Computed values

We ran TM on a Cu substitutional on Ni in WNiAl2 (space group Fm-3m) (on 1 of 8 sublattice sites) and found that its density of states within about 0.4 eV of the Fermi energy is 0.763 states/eV per atom.
When MgPtIn (100) (space group I4mm) (slab thickness = 13.9 Å) is calculated with r2SCAN+SOC, the density of states within about 0.2 eV of the Fermi energy is 0.260 states/eV per atom.
When InAl3As2Sb2 (11-20) (space group R3m) (slab thickness = 4.3 Å) is calculated with LDA, the E_vac − E_CBM is 3.82 eV.
We ran HSE on BeGeSb2 (110) (space group I-42d) (slab thickness = 4.1 Å) (remark: doubtful: it includes the strain energy of another functional's geometry) and found that its specific surface energy is 0.62 J/m².
When a neutral missing Zn atom (5-fold site) in Ca2Ag4Zn3Al (space group P-4m2) (30-atom supercell, referenced to the pure elements) is calculated with PET-OMat-S (machine-learned potential), the defect formation enthalpy ΔHf is 0.64 eV.
We ran r²SCAN on Ba4MgCd3 (space group Im-3m) and found that its atomic volume is 38.8 Å3/atom.
We ran r²SCAN on Pb4SnSe5 (space group Immm) and found that its atomic volume is 29.1 Å3/atom.
When ZnGa4As4S (11-20) (space group R3m) (slab thickness = 6.0 Å) is calculated with r²SCAN, the VBM depth below vacuum is 5.37 eV.
When BaAl2S4 (100) (space group I422) (slab thickness = 3.8 Å) is calculated with HSEsol+SOC (remark: doubtful: it includes the strain energy of another functional's geometry), the specific surface energy is 0.28 J/m².
We ran GGA-PBEsol on a Mo substitutional on Hf (site 1 of 3) in Hf3Ti3VN7 (space group R3m) (doped with 16.7% molybdenum) and found that its density of states within about 0.4 eV of the Fermi energy is 0.453 states/eV per atom.
When CdZn3S3Se (010) (space group Cm) (slab thickness = 3.9 Å) is calculated with N12-SX, the theoretical band-gap energy is 3.91 eV.
We ran r²SCAN on Y2Sc2CdIn11 (space group Cm) (dopants far apart) (remark: doubtful: the reference from which the result counts may be unsound) and found that its binding energy Eb of the defect pair (negative for attraction) is -0.096 eV.
When a Sb substitutional on Mo (5-fold site) in TlMo2O2Cl7 (space group P-1) (on 1 of 8 sublattice sites) is calculated with DD-RSH-CAM, the theoretical ε(lowest unoccupied) − ε(highest occupied) is 3.824 eV and the M_tot per cell is 7 μB.
We ran GGA-PBEsol on a neutral S antisite on the Te site (next to 2 Mo and 1 W) in a sheet of WMoS2Te2 (36-atom supercell, referenced to the pure elements) and found that its defect formation enthalpy ΔHf is -1.44 eV.
When a Sb substitutional on Si in BaAg2SiSTe3 (space group Cm) (on 1 of 4 sublattice sites) is calculated with LDA (remark: doubtful: it includes the strain energy of another functional's geometry), the substitution energy E_sub is 1.31 eV.
We ran r²SCAN on Zr2Ti2CuAg (space group P4mm) and found that its density of states within about 0.4 eV of the Fermi energy is 0.839 states/eV per atom, its modulus of rigidity (Hill average) is 43.27 GPa, its Young's modulus E in the Hill approximation is 115.4 GPa, its ΔE_mix vs. P4/nmm ZrTiAg and P4/nmm ZrTiCu is 9.802 meV/atom, its Poisson's ratio (Voigt–Reuss–Hill average) is 0.333 and its longitudinal sound speed in the polycrystalline material is 5.034 km s⁻¹.